When La₂SiO₅ (−101) (X1 oxyorthosilicate structure) with a Be (0001) overlayer is calculated with r2SCAN+rVV10 with HSE06 band edges, the electron injection barrier is 3.19 eV.
When the IrSi(001)/Si(111) interface is calculated with HSE06 (remark: an idealized interface; the same calculation in r2SCAN failed its lab check), the electron Schottky barrier height is 0.87 eV and the hole Schottky barrier height is 0.28 eV.
We ran r2SCAN with HSE06 band edges on GaP (110) covered by Sn (remark: this method failed a lab check: a barrier's change between two contacts on one III–V crystal; this method failed a lab check: a barrier's change between two nitrides or other such compounds on Si or Ge) and found that its electron injection barrier is 1.34 eV and its hole injection barrier is 0.89 eV.
We ran r2SCAN+rVV10 with HSE06 band edges on Cr₃Si (100) deposited on Sr₄As₂O (001) (remark: this method failed a lab check: a barrier's change between two metals on one substrate) and found that its electron injection barrier is 0.54 eV and its hole injection barrier is 1.20 eV.
When AlGaN₂ (10-10) covered by VZn₃ is calculated with r2SCAN with HSE06 band edges (remark: this method failed its lab check), the electron injection barrier is 1.55 eV and the hole injection barrier is 2.63 eV.
We ran r2SCAN with HSE06 band edges on AlGaN₂ (000-1) covered by ReO₃ (remark: this method failed its lab check) and found that its electron injection barrier is 3.04 eV and its hole injection barrier is 1.15 eV.
We ran r2SCAN+rVV10 with HSE06 band edges on VRh₃ (100) deposited on trigonal Si₃N₄ (10-10) (remark: this method failed a lab check: a barrier's change between two metals on one substrate) and found that its electron injection barrier is 3.95 eV and its hole injection barrier is 2.19 eV.
We ran r2SCAN+rVV10 with HSE06 band edges on monolayer ZrS2 on IrO2(110) (remark: this method failed a lab check: a barrier's change between two contacts, against spectra) and found that its electron injection barrier is 0.853 eV and its hole injection barrier is 1.133 eV.